DFT (r2SCAN) gives MgZr2Zn6 [P6/mmm] an average Bader charge of Mg of 1.57 e, an average Bader charge of Zr of 1.32 e and an average Bader charge of Zn of -0.70 e.

DFT (r2SCAN) predicts that Sc2Pt4ZnSi3 [P-4m2] has an average Bader charge of Sc of 1.70 e, an average Bader charge of Pt of -1.69 e, an average Bader charge of Zn of 0.44 e and an average Bader charge of Si of 0.98 e.

r2SCAN+rVV10 gives Rb2TlAgCl6 [P2_1/c] an average Bader charge of Rb of 0.88 e, an average Bader charge of Tl of 1.33 e, an average Bader charge of Ag of 0.69 e and an average Bader charge of Cl of -0.63 e.

DFT (r2SCAN) gives Cu2S [Pnma] an average Bader charge of Cu of 0.41 e and an average Bader charge of S of -0.82 e.

DFT (r2SCAN) predicts that BaGeSi [Pmmm] has an average Bader charge of Ba of 1.25 e, an average Bader charge of Ge of -0.79 e and an average Bader charge of Si of -0.46 e.

DFT (r2SCAN) predicts that Hf4Rh5In [P4/mmm] has an average Bader charge of Hf of 1.65 e, an average Bader charge of Rh of -1.41 e and an average Bader charge of In of 0.47 e.

DFT (r2SCAN) gives Sc4RhAg2In [R-3m] an average Bader charge of Sc of 1.51 e, an average Bader charge of Rh of -2.23 e, an average Bader charge of Ag of -1.32 e and an average Bader charge of In of -1.17 e.

DFT (r2SCAN) predicts that BaZn3F9 [P6/mmm] has an average Bader charge of Ba of 1.80 e, an average Bader charge of Zn of 1.63 e and an average Bader charge of F of -0.74 e.

DFT (r2SCAN) predicts that U2W3Si4 [P21/c] has an average Bader charge of U of 1.24 e, an average Bader charge of W of 0.20 e and an average Bader charge of Si of -0.77 e.

DFT (r2SCAN) predicts that Sr2MgIr4Sb3 [P-4m2] has an average Bader charge of Sr of 1.41 e, an average Bader charge of Mg of 1.56 e, an average Bader charge of Ir of -1.28 e and an average Bader charge of Sb of 0.24 e.

DFT (r2SCAN) predicts that Pd6CuGa [P4/mmm] has an average Bader charge of Pd of -0.17 e, an average Bader charge of Cu of 0.31 e and an average Bader charge of Ga of 0.70 e.

DFT (r2SCAN) predicts that chantalite (CaAl2SiO4(OH)4) has an average Bader charge of Ca of 1.64 e, an average Bader charge of Al of 2.60 e, an average Bader charge of H of 0.58 e, an average Bader charge of Si of 3.31 e and an average Bader charge of O of -1.56 e.

DFT (r2SCAN) predicts that Mg2Pd5Te [Pbam] has an average Bader charge of Mg of 1.61 e, an average Bader charge of Pd of -0.64 e and an average Bader charge of Te of -0.01 e.

DFT (r2SCAN) gives Sc5Mg2Fe2 [Cmce] an average Bader charge of Sc of 1.17 e, an average Bader charge of Mg of -0.73 e and an average Bader charge of Fe of -2.19 e.

DFT (r2SCAN) predicts that SrIrPdGaSn [P4/nmm] has an average Bader charge of Sr of 1.43 e, an average Bader charge of Ir of -1.40 e, an average Bader charge of Pd of -0.74 e, an average Bader charge of Ga of 0.44 e and an average Bader charge of Sn of 0.26 e.

DFT (r2SCAN) gives YSc2MgN [P4/mmm] an average Bader charge of Y of 1.20 e, an average Bader charge of Sc of 1.11 e, an average Bader charge of Mg of -1.32 e and an average Bader charge of N of -2.11 e.